Computed values

- Zr6TiC7 (space group C2/m, #12), Hf substitutional on Zr (site 1 of 3), substituted fraction x = 1/18: HSE06 hybrid DFT substitution energy -0.09 eV
- Sc2TiZnN (space group P2/m), In substituting for Zn, 1 in 6: MACE-MPA-0 (machine-learned potential) substitution energy -0.58 eV
- La2AuZnSi2 (space group P-6m2, #187), K substitutional on La, substituted fraction x = 1/8: HSE06 hybrid DFT substitution energy 2.48 eV
- delafossite AgInO2 (space group R-3m), Bi substituting for Ag, 1 in 7: r2SCAN meta-GGA substitution energy 0.51 eV
- titanium disulfide (space group I41/amd, #141), In substitutional on Ti, substituted fraction x = 1/8: DFT (PBEsol) substitution energy 3.67 eV
- InGa6As7 (space group R3, #146), C substitutional on As (site 2 of 3), substituted fraction x = 1/14: HSE06 hybrid DFT (remark: doubtful: it includes the strain energy of another functional's geometry) substitution energy 3.17 eV
- CaPd3Si2 (space group Imm2, #44), Hf substitutional on Ca (site 2 of 2), substituted fraction x = 1/6: TM (remark: doubtful: it includes the strain energy of another functional's geometry) substitution energy 1.39 eV
- WMo3Se7Te (space group P3m1, #156), Bi substitutional on W, substituted fraction x = 1/4: HSE06+D3(BJ) (remark: doubtful: it includes the strain energy of another functional's geometry) substitution energy 5.72 eV